Calculated properties

| Compound | Case | Functional | Remark | Result |
|---|---|---|---|---|
| gas-phase reaction Ir(iPr-amd)(chd) + NH3 → Ir(NH2)(chd) + HiPr-amd | chd: 1,3-cyclohexadiene, iPr-amd: N,N'-diisopropylacetamidinato | ωB97M-V | not checked against measurements; the saddle lies below the separated products; the barrier from the reactants' complex may be much higher | enthalpy of activation at 298 K (one step, relative to separated reactants) 28.2 kJ/mol; one-step Gibbs activation energy at 298 K and 1 bar with respect to the free reactants 79 kJ/mol; one-step Gibbs activation energy at 500 K and 1 bar with respect to the free reactants 113 kJ/mol; one-step Gibbs activation energy at 700 K and 1 bar with respect to the free reactants 147 kJ/mol; activation entropy ΔS‡ at 298 K and 1 bar, elementary step, referenced to the isolated reactants -170 J/(mol K) |
| gas-phase reaction HfCl4 + Si(OCH3)(OSiH3)3 → Hf(CH3O)Cl3 + SiCl(OSiH3)3 | second reactant: a molecular model of a methoxy group; surface modeled: silica | PBE0-D3(BJ)//ωB97X-D3(BJ) | not checked against measurements; the saddle lies below the separated products; another of the model's groups binds in the highest saddle, which may lie too low | activation enthalpy at 298 K relative to the separated reactants on the singlet surface 1.7 kJ/mol |
| gas-phase reaction Ru(acac)3 → Ru(acac)2(CH3) + CH3C(O)CHCO | acac: acetylacetonate | ωB97M-V | this method missed its lab check on main-group barriers; a bond opens before this saddle, over an unknown barrier | ΔH‡_298 (single step) 246.3 kJ/mol; single-step activation entropy at 298 K and 1 bar 1 J/(mol K) |
| the gas-phase reaction AlH2(EtCp) → AlH + EtCpH | EtCpH: 1-ethylcyclopentadiene | r2SCAN+rVV10//PBE0-D3(BJ) | the same calculation in ωB97M-V missed its lab check on main-group barriers; the saddle lies below the separated products; a bond opens before this saddle, over an unknown barrier | ΔH‡_298 (single step) 194.5 kJ/mol |